Calculated properties

With r²SCAN, we obtain for InGa7N8 [Cm] a largest longitudinal e of 0.80 C/m², a largest longitudinal d of 3.0 pC/N, a largest shear d of 4.7 pC/N, a size of hydrostatic d of 0.2 pC/N, a largest longitudinal g of 29.6 mV m/N and a largest thickness coupling k2 of 1.7 %.
Calculations on Ta2Lu2O7 [Fd-3m] with r2SCAN+SOC (remark: The undoped crystal's own electrons and holes change the coefficient by 10 μV/K or more up to 10²⁰ per cm³ at 300 K, up to 10²¹ at 600 K and up to 10²¹ at 900 K, and the second set's often at heavier doping and lower temperature too. Those values hang on the overlap, and on giving electrons and holes the same relaxation time. r2SCAN can close a real gap. HSE06 gives these bands no gap) yield a undoped Seebeck coefficient (300 K) of 23 μV/K, a undoped Seebeck coefficient (600 K) of 10 μV/K and a undoped Seebeck coefficient (900 K) of 15 μV/K.